DFT results

PtN2 (Pa-3) / HSE06 / calculated direct band gap 2.74 eV
Sn$_2$La$_2$O$_7$ (C2/m, monoclinic) / HSE06 / calculated direct band gap 4.70 eV [measured: Sn2La2O7 (pyrochlore, Fd-3m): band gap = 4.3 eV]
SrZrSe3 (Pnma) / HSE06+D3 / calculated direct band gap 0.61 eV / calculated band gap including spin-orbit coupling 0.55 eV / volumetric mass density 5.65 g/cm3 / formation energy with respect to competing phases -14 meV/atom
In$_3$AgSb$_2$Te$_2$ (P-4m2, tetragonal) / HSE06 / calculated direct band gap 0.44 eV / calculated band gap including spin-orbit coupling 0.21 eV
HgMg$_2$S$_3$ (Fdd2, orthorhombic) / HSE06 / calculated direct band gap 2.79 eV / calculated band gap including spin-orbit coupling 2.78 eV
Si$_2$CN$_4$ (Aea2, orthorhombic) / HSE06 / calculated direct band gap 5.82 eV
W$_2$Ba$_3$O$_9$ (R-3c, rhombohedral) / HSE06 / calculated direct band gap 5.07 eV / calculated band gap including spin-orbit coupling 4.97 eV
ordered Hg$_{0.5}$Zn$_{0.5}$S (R3m, rhombohedral) / HSE06+D3 / calculated direct band gap 1.49 eV / volumetric mass density 6.25 g/cm3 / formation energy with respect to competing phases 36 meV/atom
In$_2$CdSe$_4$ (I-42m, tetragonal) / HSE06 / calculated direct band gap 1.66 eV / calculated band gap including spin-orbit coupling 1.52 eV [measured: In2CdSe4 (phase not stated): band gap = 1.55 eV (298 K); In2CdSe4 (β): smallest direct gap = 1.49 eV (300 K, unpolarized, absorption)]
CdHfO3 (Pnma) / HSE06 / calculated direct band gap 4.05 eV / calculated band gap including spin-orbit coupling 4.04 eV
ordered In$_{1.75}$Ga$_{0.25}$O$_3$ (C2/c, monoclinic) / HSE06 / calculated direct band gap 2.72 eV / volumetric mass density 7.01 g/cm3 / formation energy with respect to competing phases 22 meV/atom
AgLi$_2$F$_4$ (C2/c, monoclinic) / HSE06 / calculated direct band gap 2.93 eV / calculated band gap including spin-orbit coupling 2.86 eV